Computed values

Within r2SCAN meta-GGA, ferroelectric Pca21-phase ZrO2 with uncompensated V_O (3.12% of O sites) ((001) film at 0% biaxial strain, Zr32O62 cell, single domain, axis 1 the long one and 3 along the polarization as counted from fluorite) (remark: not checked against measurements) is found to have a piezoelectric tensor element e33 of -1.82 C/m², a piezoelectric tensor element e31 of -1.70 C/m², a piezoelectric tensor element e32 of -1.82 C/m², a piezoelectric tensor element e15 of -0.27 C/m² and a piezoelectric tensor element e24 of 0.72 C/m².